Compound & Symmetry & Case & Functional & Remark & Result \\
\hline
an N dangling bond (backed by two Si and one Ga) with added F near the interface of Si3N4 on the polar faces of GaN & - & 1.3 Å into the amorphous Si3N4 from interface 1, the Ga face, (0001), of GaN against Si3N4 & HISS & one site in one model; a lower structure may be missing; the passivant doesn't stay bonded at the defect; the defect moves or rebonds away from this site; the same calculation in HSE06 missed its lab check & Fermi level position above the GaN VBM where the stable charge state changes between -1 and -2 1.64 eV \\
Mo3Si & Pm-3n & P migration by the interstitial mechanism, at the highest saddle for diffusion in three dimensions, P next to 5 Mo and 2 Si, host Mo displaced off the lattice sites & DFT-r2SCAN & - & vibrational quantum of P for the lower of two modes orthogonal to the reaction coordinate (rigid host) 42 meV; higher vibrational energy ħω of P perpendicular to the migration path (host atoms fixed) 70 meV \\
NiSi2 & Fm-3m & fluorite-type structure, in tension along [110], other stresses relaxed & DFT-PBEsol & past the first instability in r2SCAN & true stress σ at a tensile strain of 17.5% 20.3 GPa; true stress σ at a tensile strain of 20% 21.8 GPa; true stress σ at a tensile strain of 22.5% 21.9 GPa; true stress σ at a tensile strain of 23.2% 21.8 GPa; true stress σ at a tensile strain of 23.8% 21.7 GPa; true stress σ at a tensile strain of 24.4% 21.6 GPa \\
(101) surface of α-cristobalite SiO$_{2}$ with 4.9 Q³ silanols/nm² & - & band of the O-H stretch of OH bonded to Ga (one mode per cell) at the reacting site after the step Ga-O-H* + HfCl4 → Ga-O-HfCl3* + HCl (earlier: GaMe3 binds at O-H and loses Me as CH4, then H2O replaces the grafted group's Me with OH, releasing CH4 (twice)), simulation cell of 1.6 nm² & DFT-PBEsol & another conformer than in r2SCAN+rVV10; the product may have lower forms & average bond length for the stretching mode 0.970 Å \\
reaction SiCl$_{2}$F* → SiClF* + Cl* on Si-terminated ZrSi$_{2}$(021) (axes c < a < b) & - & - & rev-vdW-DF2 & not checked against measurements & energy change of the surface reaction, each species adsorbed on its own -0.65 eV \\
N_O substitutional defect near the amorphous SiO$_{2}$–amorphous InGaZnO$_{4}$ interface, model 2 & - & 3.5 Å into the a-InGaZnO$_{4}$ from interface 2 & HISS & one site in one model; includes a wider rearrangement of the stack; the same calculation in HSE06 missed its lab check & E(+3/0) − E$_{V}$, with E$_{V}$ of amorphous InGaZnO$_{4}$ 1.91 eV \\
a-InGaZnO (In:Ga:Zn = 1:4:1) & - & O atom (bonded to 1 In, 1 Ga and 1 Zn; 3.32 Å from the defect) at an O vacancy holding one H (charge -1; as H on metal; the missing O was bonded to 1 In and 2 Ga; nearest metals In at 1.8 Å, Ga at 1.8 Å, Ga at 2.4 Å, Ga at 3.2 Å and Ga at 3.3 Å) & DFT-r2SCAN & such values missed their lab check; a learned potential made the glass; metals trap two of the electrons, and in HSE06 such forms are almost never as stable as charge +1 & ¹⁷O quadrupole coupling constant (C_Q) 5.14 MHz; η$_{Q}$ 0.15 \\
h-BN-like AlN with 6.25% Si and 2.08% compensating vacancies on the cation sublattice, constrained to be planar & - & +3% biaxial strain relative to the wurtzite phase's (0001) plane, one Al$_{44}$Si$_{3}$N$_{48}$ SQS cell & r²SCAN+rVV10 & not checked against measurements & a-axis length 3.188 Å; lattice constant c 4.255 Å \\
reaction Ru(EtCp)(dmpd)* + O* → Ru(cyclo[C(CH2CH2)CHCHCHCH])(dmpd)* + OH* on Ru(10-11) & - & dmpd: 2,4-dimethylpentadienyl & harmonic transition-state theory on optB88-vdW//rev-vdW-DF2 & the same calculation in rev-vdW-DF2 missed its lab check on barriers; an adsorbate's ring lies on the surface, and has nearly left its metal & 300 °C reverse rate constant per site at unit coverages, log10(k/s⁻¹) -23.6 \\
2H-molybdenum(IV) selenide & #194 & Ag$_{\mathrm{i}}$ & DFT-HSE06 & a lower state may be missing; a less sure level; may be too deep; less sure for a partly filled d or f shell; this method missed its lab check & (+1/0) defect level above the top of the valence band 1.22 eV; (+1/0) defect level below the bottom of the conduction band 0.19 eV \\
amorphous In-Zn mixed oxide with a molar In-to-Zn ratio of 5:1 & - & In atom (bonded to 6 O; 3.77 Å from the defect) at an O vacancy (charge +2; the missing O was bonded to 4 In; nearest metals In at 2.4 Å, In at 2.4 Å, In at 2.5 Å, In at 2.6 Å and Zn at 3.7 Å) & DFT-r2SCAN & such values missed their lab check, which had only other elements; a learned potential made the glass; the sign means little, as η is near 1 & ¹¹⁵In quadrupolar coupling constant C_Q 223 MHz; η$_{Q}$ 0.98 \\
carbon (C) & #227 & cleavage through a sheet of interstitial H in the (111) plane, 2 H per primitive in-plane unit cell (planar density 36.48 × 10¹⁴ cm⁻²), electrically neutral cell, fracture plane between layers originally 1.54 Å apart & PBEsol on rescaled r²SCAN geometries & not checked against measurements; the guests by themselves already part the crystal & change in relaxed work of separation per H atom (bulk-to-surface segregation energy, negative if embrittling) -1.92 eV; change in relaxed work of separation ΔW$_{sep}$/W$_{sep}$,0 relative to the pure crystal -99.9 %; relaxed work of separation W$_{sep}$ (both surfaces combined) 0.010 J m⁻² \\
a-InGaZnO (In:Ga:Zn = 3:1:1) & - & O atom (neighbours Ga at 1.85 Å (which has 3 O), Ga at 1.89 Å (4 O), In at 2.24 Å (4 O); 2.6 Å from the defect) at an O vacancy with one H 3.0 Å away (charge 0; as H on metal; the missing O was bonded to 2 In, 1 Ga and 1 Zn; the metals nearest to the vacant site are In at 2.0 Å, In at 2.1 Å, In at 2.5 Å, Zn at 2.6 Å and Ga at 3.2 Å) & LAK on r²SCAN geometries & not checked against measurements; a learned potential made the glass; this form is never the stable one in HSE06 & ¹⁷O Fermi contact term -54.5 MHz; principal value of A(¹⁷O) with the smallest magnitude -45.8 MHz; intermediate-magnitude principal value of the ¹⁷O hyperfine tensor -46.3 MHz; principal value of A(¹⁷O) with the largest magnitude -71.5 MHz \\
Al2O3 on cation-terminated In0.5Ga0.5As(001) & - & Ga dangling bond (backed by two As and one O) (charge +1; 0.8 Å into the In0.5Ga0.5As from the interface; nearest its centre are Ga at 0.0 Å, O at 1.8 Å and As at 2.4 Å) in a stack & PBEsol on HSE06 geometries & atoms' shifts narrowly missed their lab check; one small model of the interface; the alloy is an ordered stand-in & defect-induced initial-state ΔE$_{B}$(Ga 2p) for one atom at a distance of 3.6 Å from the defect center 0.27 eV; defect-induced initial-state ΔE$_{B}$(In 3d) for one atom at a distance of 3.8 Å from the defect center 0.29 eV; defect-induced initial-state ΔE$_{B}$(O 1s) for one atom at a distance of 3.8 Å from the defect center 0.24 eV; defect-induced initial-state ΔE$_{B}$(As 3d) for one atom at a distance of 4.0 Å from the defect center 0.21 eV; defect-induced initial-state ΔE$_{B}$(O 1s) for one atom at a distance of 4.0 Å from the defect center 0.18 eV; defect-induced initial-state ΔE$_{B}$(O 1s) for one atom at a distance of 4.1 Å from the defect center 0.18 eV \\
O vacancy in amorphous In–Zn–O with a cation ratio In:Zn of 1:3 & - & average over samples & HISS + transition-state theory with r²SCAN prefactors & a learned potential made the glass; not checked against measurements & common logarithm of the defect's diffusion coefficient in cm² s⁻¹, charge state +2, 100 °C -22.1; common logarithm of the defect's diffusion coefficient in cm² s⁻¹, charge state +2, 200 °C -17.6; common logarithm of the defect's diffusion coefficient in cm² s⁻¹, charge state +2, 300 °C -14.7; common logarithm of the defect's diffusion coefficient in cm² s⁻¹, charge state +2, 400 °C -12.7 \\
a single Sn adatom at an A step (with a square microfacet) of Zn(0001) & - & - & transition-state theory on r²SCAN+rVV10 & this method missed its lab check on barriers & hop-over (roll-over) step-descent rate per path at 25 °C 250 s⁻¹; hop-over (roll-over) step-descent rate per path at 100 °C 24000 s⁻¹; hop-over (roll-over) step-descent rate per path at 250 °C 4.4e+06 s⁻¹; hop-over (roll-over) step-descent rate per path at 400 °C 8e+07 s⁻¹ \\
dipalladium silicide (Pd$_{2}$Si) & #189 & vacancy-mediated tungsten diffusion, on the Pd sublattice, in a pair with one Pd vacancy & DFT-r2SCAN & - & Bader charge on W in the most stable configuration 0.61 e; local magnetic moment on W in the most stable configuration 0 μ_B; relaxation volume in the lowest-energy state -5.4 Å³; shortest W-Si distance in the lowest-energy state 2.55 Å; shortest W-Pd distance in the lowest-energy state 2.81 Å \\
hydroxylated ($\bar{1}$11) face of monoclinic-phase ZrO$_{2}$ bearing 4.5 bridging OH groups per square nanometer & - & Br atom (bonded to Hf; one of 2 alike) of intact adsorbed HfBr4, adsorbed at a surface density of 0.75 × 10¹⁴ per cm² & HSE06 ΔSCF on r²SCAN+rVV10 geometries & its lab check passed, but had no case like this; a bond of the surface opens & binding energy E$_{b}$ of the bromine 3d5/2 level with respect to the vacuum level of the surface without adsorbates (calibrated to one measured line) 73.18 eV \\
cubic yttrium(III) oxide & - & H$_{\mathrm{i}}$-Hf$_{\mathrm{Y}}$, charge -1, spin 1/2, on the Y site with 6 O at a mean 2.28 Å, about C1 symmetry, nucleus: O with 4 Y at 2.22 to 2.29 Å, 4.46 Å from the atom with the most spin & r²SCAN on HSE06 geometries & - & ¹⁷O quadrupolar coupling constant C$_{Q}$ -0.97 MHz; N↑ − N↓ in the atom's Voronoi cell 0.064 electrons \\
gaseous SOBr2 & - & name: thionyl bromide & binary-encounter-Bethe (BEB) theory on Hartree-Fock orbitals with an ωB97M-V threshold & this method missed its lab check & peak value of the total electron ionisation cross-section Q$_{ion}$ 11.4 Å² \\
hydroxylated ($\bar{1}$11) surface of monoclinic HfO$_{2}$ with 2.3 terminal and 2.3 bridging OH groups per nm² & - & C atom (bonded to 3 H and C; one of 2 alike) of intact adsorbed SiH3(NEt2), adsorbed at a surface density of 0.76 × 10¹⁴ per cm² & r²SCAN ΔSCF on r²SCAN+rVV10 geometries & not checked against measurements & core-level C 1s binding-energy shift (relative to C bonded to 3 H and C in gaseous SiH3(NEt2)) -0.97 eV; initial-state part of the C 1s shift (relative to C bonded to 3 H and C in gaseous SiH3(NEt2)) 0.02 eV; final-state (screening) part of the C 1s shift (relative to C bonded to 3 H and C in gaseous SiH3(NEt2)) -0.99 eV \\
reaction SiHCl$_{3}$* → SiCl$_{3}$* + H* on Ru/Si-terminated CsCl-type RuSi(110) precovered with 12.3 O per nm² & - & A = 0.97 nm² & r²SCAN+rVV10//rev-vdW-DF2 & the same calculation in rev-vdW-DF2 missed its lab check on clean surfaces' barriers; the surface itself rearranges; the layer rearranges into a lower form than its reference; the layer has a lower arrangement that the search missed; the barrier may be too high, as the path starts above the reactants' lowest state; counts from the reactant's rearranged layer; the top may be too high, as its layer is in a higher form than the reactant's; the search may have missed a lower arrangement of the layer; may include a further rebuilding of the surface & transition-state energy relative to the adsorbed reactant 1.56 eV \\
elementary step SiH$_{4}$* + F* ⟶ SiH$_{3}$* + HF* on F-precovered Mo(321) at 10.8 F per nm² & - & A = 1.11 nm² & r²SCAN+rVV10//rev-vdW-DF2 & not checked against measurements; the layer rearranges into a higher form than its reference, and a lower one may exist; an adsorbed state may be short-lived; it may split as it lands & energy change of the surface reaction, each species adsorbed on its own 0.57 eV \\
hafnium disilicide (HfSi$_{2}$) & #63 & free-standing 1.7 nm thick (010) film, 11 atomic layers thick, terminated on each side by Si 2.10 Å above the next Hf plane before relaxation, current in the [100] direction at 300 K & DFT-r2SCAN & not checked against measurements & G$_{ball}$/W (ΔE$_{F}$ = -0.2 eV) 12.9 G₀/nm; G$_{ball}$/W (ΔE$_{F}$ = -0.1 eV) 12.4 G₀/nm; G$_{ball}$/W (ΔE$_{F}$ = +0.1 eV) 11.6 G₀/nm; G$_{ball}$/W (ΔE$_{F}$ = +0.2 eV) 11.2 G₀/nm \\